DFT results

Calculations on an O vacancy (charge +1; the missing O was bonded to 1 In and 3 Zn; nearest metals Zn at 1.9 Å, Zn at 2.1 Å, In at 2.1 Å, Zn at 2.5 Å and Ga at 3.3 Å) in InGaZnO4 with an amorphous structure with DFT-r2SCAN (remark: not checked against measurements; a learned potential made the glass; it may ionize in a larger cell; this form is never the stable one in HSE06) yield an overall ESR hyperfine broadening from In, Ga and H nuclei (standard deviation σ) of 234.4 mT, a standard deviation of the full EPR spectrum due to In, Ga and H hyperfine splittings excluding the largest-contributing nucleus of 27.1 mT and a spin participation number divided by the number of atoms in the cell (N ≈ 170) of 0.079. With DFT-r2SCAN, we obtain for an O vacancy (charge +1; the missing O was bonded to 1 In, 1 Ga and 2 Zn; nearest metals Ga at 1.9 Å, Zn at 2.0 Å, Zn at 2.4 Å, In at 2.6 Å and In at 3.4 Å) in amorphous In-Ga-Zn-O (In:Ga:Zn = 3:1:2) (remark: not checked against measurements; a learned potential made the glass; this form is never the stable one in HSE06) an overall ESR hyperfine broadening from In, Ga and H nuclei (standard deviation σ) of 36.4 mT, a standard deviation of the full EPR spectrum due to In, Ga and H hyperfine splittings excluding the largest-contributing nucleus of 10.0 mT and a spin participation number divided by the number of atoms in the cell (N ≈ 170) of 0.056. With DFT-r2SCAN, we obtain for an O vacancy holding one H (charge 0; as H on metal; the missing O was bonded to 1 In, 1 Ga and 1 Zn; nearest metals Ga at 1.9 Å, In at 2.0 Å, Zn at 2.3 Å, In at 2.8 Å and Ga at 3.0 Å) in amorphous In-Ga-Zn-O (In:Ga:Zn = 3:2:1) (remark: not checked against measurements; a learned potential made the glass; it may ionize in a larger cell; this form is never the stable one in HSE06) an overall ESR hyperfine broadening from In, Ga and H nuclei (standard deviation σ) of 483.0 mT, a standard deviation of the full EPR spectrum due to In, Ga and H hyperfine splittings excluding the largest-contributing nucleus of 93.7 mT and a spin participation number divided by the number of atoms in the cell (N ≈ 170) of 0.041. With HSE06 on r2SCAN geometries, we obtain for an O vacancy (charge +1; the missing O was bonded to 3 Ga; nearest metals Ga at 1.8 Å, Ga at 1.9 Å, Ga at 2.2 Å, Ga at 3.4 Å and Ga at 3.5 Å) in amorphous Ga2O3 (remark: not checked against measurements; a learned potential made the glass; this form is never the stable one in HSE06) an overall ESR hyperfine broadening from In, Ga and H nuclei (standard deviation σ) of 101.2 mT, a standard deviation of the full EPR spectrum due to In, Ga and H hyperfine splittings excluding the largest-contributing nucleus of 7.5 mT and a spin participation number divided by the number of atoms in the cell (N ≈ 180) of 0.025. Calculations on interstitial H (charge 0; as H on metal; nearest metals Zn at 1.7 Å, Zn at 1.7 Å, In at 3.0 Å, Ga at 3.3 Å and Zn at 3.7 Å) in amorphous In-Ga-Zn oxide (In:Ga:Zn = 5:1:6) with DFT-r2SCAN (remark: not checked against measurements; a learned potential made the glass; the structure isn't a minimum in HSE06; this form is never the stable one in HSE06) yield an overall ESR hyperfine broadening from In, Ga and H nuclei (standard deviation σ) of 10.9 mT, a standard deviation of the full EPR spectrum due to In, Ga and H hyperfine splittings excluding the largest-contributing nucleus of 5.3 mT and a spin participation number divided by the number of atoms in the cell (N ≈ 160) of 0.064. Calculations on an O vacancy (charge +1; the missing O was bonded to 1 In, 1 Ga and 1 Zn; nearest metals Ga at 1.8 Å, Zn at 1.9 Å, In at 2.4 Å, Zn at 3.3 Å and Zn at 3.4 Å) in amorphous In-Ga-Zn-O (In:Ga:Zn = 2:1:2) with DFT-r2SCAN (remark: not checked against measurements; a learned potential made the glass; this form is never the stable one in HSE06) yield an overall ESR hyperfine broadening from In, Ga and H nuclei (standard deviation σ) of 30.0 mT, a standard deviation of the full EPR spectrum due to In, Ga and H hyperfine splittings excluding the largest-contributing nucleus of 8.1 mT and a spin participation number divided by the number of atoms in the cell (N ≈ 160) of 0.060. Calculations on an O vacancy (charge +1) in amorphous In-Ga-Zn-O (In:Ga:Zn = 2:1:1) with LAK on r2SCAN geometries (remark: not checked against measurements; a learned potential made the glass; such forms are almost never the stable ones; some sites may ionize in a larger cell) yield an average overall EPR linewidth (standard deviation) from In, Ga and H hyperfine interactions for 24 sites of 206.2 mT, a square root of the second central moment of the full In, Ga and H EPR hyperfine pattern, minimum over 24 sites of 45.0 mT, a maximum standard deviation of the full EPR spectrum due to In, Ga and H hyperfine coupling among 24 sites of 420.7 mT and a 1σ spread over 24 sites in the rms width of the full EPR spectrum due to In, Ga and H hyperfine splittings of 117.8 mT. With LAK on r2SCAN geometries, we obtain for an O vacancy (charge +1; the missing O was bonded to 2 Ga and 1 Zn; nearest metals Ga at 1.6 Å, Zn at 1.9 Å, Ga at 2.5 Å, Ga at 3.0 Å and In at 3.5 Å) in amorphous In-Ga-Zn-O (In:Ga:Zn = 1:3:2) (remark: not checked against measurements; a learned potential made the glass; it may ionize in a larger cell; this form is never the stable one in HSE06) an overall ESR hyperfine broadening from In, Ga and H nuclei (standard deviation σ) of 115.8 mT, a standard deviation of the full EPR spectrum due to In, Ga and H hyperfine splittings excluding the largest-contributing nucleus of 33.9 mT and a spin participation number divided by the number of atoms in the cell (N ≈ 170) of 0.034.